[r2SCAN] monoclinic Hf2NiAs (P21/m): shear modulus = 92 GPa, E-modulus = 232 GPa
[r2SCAN] MnRh3 (Pm-3m): largest atom-resolved magnetic moment = 3.72 Bohr magnetons, μ_0M = 0.00 T, unsigned degree of spin polarisation at E_F = 0.00 %, FM stabilisation energy against the most favourable competing order = -131 meV per magnetic atom
[PBEsol+DMFT at 600 K with a fixed double counting, paramagnetic] hexagonal Co2Ge (P63/mmc): energy gap from paramagnetic DMFT = 0.0 eV, effective mass enhancement from dynamical mean-field theory = 1.72, Sommerfeld coefficient γ per formula unit from DMFT = 15.3 mJ/(mol K²), largest equal-time local moment ⟨m_z²⟩^(1/2) from dynamical mean-field theory (DMFT) = 1.49 Bohr magnetons, largest PM-state long-lived site magnetic moment along one axis calculated with DMFT = 0.50 Bohr magnetons; vs experiment: band gap 0 eV (hexagonal, metallic, no gap)
[r²SCAN+rVV10] PbSiTe3 (P-31m) (remark: the crystal is unstable): −ΔE_rxn for O2 uptake = 9.14 eV per molecule
[diffusion Monte Carlo on cohesion (with LDA's fixed nodes, against r²SCAN+rVV10)] CaHBr (P4/nmm): DMC correction to the cohesive energy = -0.11 eV/atom
[r2SCAN] tetragonal Mn2CoGe (I-4m2), (112) surface: E_surf = 1.4 J m⁻²
[r2SCAN] Ta6Co16Si7 G phase: formation enthalpy = -0.5 eV/atom
[r2SCAN] tetragonal MnCoAl2 (I4/mmm): atomic volume = 13 Å³ per atom
[r2SCAN] cubic NaBaAlH6 (F-43m): formation enthalpy = -0.4 eV/atom
[r2SCAN] tetragonal Y3Cu2 (P4/mbm), (101) surface: E_surf = 1.1 J m⁻²
[r2SCAN] tetragonal BeSiP2 (I-42d), (110) surface: ionization energy = 5.8 eV
[r²SCAN+U] monoclinic Li5Ni2Fe5O12 (C2), (101) surface: ionization energy = 4.9 eV